{"compound": "trigonal VSe₂ (vanadium diselenide)", "space_group": "P3̄m1", "system": "Cl replacing Se (Cl_Se), substitution level 1/18", "method": "LDA", "remark": "doubtful: it includes the strain energy of another functional's geometry", "substitution energy [eV]": -1.36}
{"compound": "rhombohedral HgMgS₂", "space_group": "R3m", "system": "Tl replacing Hg (Tl_Hg), in-plane biaxial strain of +1.5%, (0001) orientation (pseudocubic {111}), 1-in-7 substitution", "method": "LDA", "remark": "doubtful: it includes the strain energy of another functional's geometry", "substitution energy [eV]": 0.58}
{"compound": "trigonal SnTiSe₄", "space_group": "P3m1", "system": "Al replacing Sn (Al_Sn), substitution level 1/4", "method": "rVV10", "substitution energy [eV]": -0.93}
{"compound": "2H-tin(IV) sulfide", "space_group": "P3̄m1", "system": "I replacing S (I_S), +1.6% biaxial strain in the (0001) plane, 1/18 doping", "method": "PBE+D3(BJ)", "substitution energy [eV]": 0.44}
{"compound": "monoclinic Zn₅MgO₆", "space_group": "Cm", "system": "Ag replacing Zn (Ag_Zn) (site 5 of 5), substitution level 1/15", "method": "MACE-MPA-0 (machine-learned potential)", "substitution energy [eV]": 3.12}
{"compound": "trigonal WTaS₃Se", "space_group": "P3m1", "system": "Sb replacing Se (Sb_Se), substitution level 1/4", "method": "rev-vdW-DF2", "substitution energy [eV]": 2.12}
{"compound": "orthorhombic Cu₂S (cuprous sulfide)", "space_group": "Cmcm", "system": "As replacing S (As_S), substitution level 1/8", "method": "r2SCAN+SOC", "substitution energy [eV]": 1.17}
{"compound": "monoclinic Al₂Ga₃P₃As₂", "space_group": "Cm", "system": "Sn replacing Al (Sn_Al) (next to 1 As and 3 P), substitution level 1/6", "method": "LAK", "remark": "doubtful: it includes the strain energy of another functional's geometry", "substitution energy [eV]": 2.63}
{"compound": "monoclinic SnNbS₃Se", "space_group": "Cm", "system": "N replacing S (N_S) (site 5 of 6), substitution level 1/18", "method": "rVV10", "substitution energy [eV]": 1.46}
{"compound": "cubic NiRbCsF₆", "space_group": "F4̄3m", "system": "Ba replacing Rb (Ba_Rb), substitution level 1/4", "method": "PBEsol", "substitution energy [eV]": -3.83}
{"compound": "rhombohedral GaTlZnO₄", "space_group": "R3m", "system": "N replacing O (N_O) (next to 1 Ga), substitution level 1/16", "method": "PBE", "substitution energy [eV]": 4.48}
{"compound": "Pd2Si", "space_group": "Pnma", "system": "Au substituting for Pd (4-fold site), 1 in 16", "method": "r2SCAN+rVV10", "remark": "doubtful: it includes the strain energy of another functional's geometry", "substitution energy [eV]": 1.39}
{"compound": "wurtzite InN", "space_group": "P63mc", "system": "Ti substituting for In, 1 in 18", "method": "rev-vdW-DF2", "remark": "doubtful: it includes the strain energy of another functional's geometry", "substitution energy [eV]": -3.15}
{"compound": "SrAl4", "space_group": "I4/mmm", "system": "Zr substituting for Sr, 1 in 5", "method": "PBEsol", "remark": "doubtful: it includes the strain energy of another functional's geometry", "substitution energy [eV]": 2.01}
{"compound": "W4GeSi7", "space_group": "Amm2", "system": "In substituting for Si (site 1 of 5), 1 in 21", "method": "PBEsol", "substitution energy [eV]": 2.31}
{"compound": "orthorhombic AlGa₂InSb₄", "space_group": "Pmm2", "system": "Te replacing Sb (Te_Sb) (next to 2 Ga and 2 In), substitution level 1/16", "method": "PBEsol", "remark": "doubtful", "substitution energy [eV]": 0.15}
{"compound": "rhombohedral AlInAsSb", "space_group": "R3m", "system": "Ge replacing As (Ge_As), substitution level 1/7", "method": "PBE", "remark": "doubtful: it includes the strain energy of another functional's geometry", "substitution energy [eV]": 0.71}
{"compound": "trigonal Ga₃InS₄", "space_group": "P3m1", "system": "Cl replacing S (Cl_S) (site 3 of 4), substitution level 1/16", "method": "SevenNet-l3i5+D3(BJ) (machine-learned potential)", "substitution energy [eV]": -0.59}
{"compound": "monoclinic AlAg", "space_group": "P2/m", "system": "Zn replacing Ag (Zn_Ag) (next to 10 Ag and 2 Al), substitution level 1/16", "method": "PET-MAD-S 1.6 (machine-learned potential)", "substitution energy [eV]": -0.02}
{"compound": "stishovite (silicon dioxide)", "system": "Ag replacing Si (Ag_Si), substitution level 1/8", "method": "PBE", "remark": "doubtful: it includes the strain energy of another functional's geometry", "substitution energy [eV]": 10.52}
{"compound": "rhombohedral Ga₃AlO₆", "space_group": "R3", "system": "Sn replacing Al (Sn_Al), substitution level 1/4", "method": "PBE+D3", "remark": "doubtful: it includes the strain energy of another functional's geometry", "substitution energy [eV]": 5.94}
{"compound": "tetragonal CuMgAs", "space_group": "P4/nmm", "system": "Pt replacing Cu (Pt_Cu), substitution level 1/8", "method": "LDA", "remark": "doubtful: it includes the strain energy of another functional's geometry", "substitution energy [eV]": -0.55}
{"compound": "LiH", "space_group": "R-3m", "system": "Pb substituting for Li, under -2.4% of biaxial strain in the (111) plane, 1 in 16", "method": "WC", "remark": "doubtful: it includes the strain energy of another functional's geometry", "substitution energy [eV]": 4.79}
{"compound": "PtCuAl4", "space_group": "R-3m", "system": "Si substituting for Al (10-fold site), 1 in 16", "method": "PBEsol", "substitution energy [eV]": 0.24}
{"compound": "hexagonal MoNbN₂", "space_group": "P6̄m2", "system": "In replacing Mo (In_Mo), substitution level 1/9", "method": "PBEsol", "substitution energy [eV]": 2.13}
{"compound": "demicheleite-(Br) (BiSBr)", "space_group": "Pnma", "system": "I substituting for S, 1 in 8", "method": "PET-MAD-S 1.6+D3(BJ) (machine-learned potential)", "substitution energy [eV]": 0.68}
{"compound": "1T-hafnium diselenide", "system": "N replacing Se (N_Se), substitution level 1/18", "method": "rev-vdW-DF2", "remark": "doubtful: it includes the strain energy of another functional's geometry", "substitution energy [eV]": 0.14}
{"compound": "tetragonal MgSc₂S₄ (magnesium scandium sulfide)", "space_group": "I4₁/amd", "system": "Ti replacing Sc (Ti_Sc), substitution level 1/8", "method": "PBEsol", "substitution energy [eV]": 1.71}
{"compound": "triclinic AlMo₂WN₄", "space_group": "P1", "system": "C replacing N (C_N) (next to 1 Mo and 2 W), substitution level 1/12", "method": "r2SCAN", "remark": "doubtful: it includes the strain energy of another functional's geometry", "substitution energy [eV]": 1.24}
{"compound": "SnGe2Se2Te", "space_group": "P3m1", "system": "Ga substituting for Sn, 1 in 4", "method": "PBE", "substitution energy [eV]": 0.15}
{"compound": "YTaO4", "space_group": "P21", "system": "N substituting for O (next to 3 O, 2 Ta and 2 Y), 1 in 16", "method": "RPBE", "substitution energy [eV]": 4.63}
{"compound": "monoclinic GeSi₅N₈", "space_group": "Pm", "system": "In replacing Si (In_Si) (site 4 of 5), substitution level 1/10", "method": "PBE+D3", "remark": "doubtful: it includes the strain energy of another functional's geometry", "substitution energy [eV]": 5.99}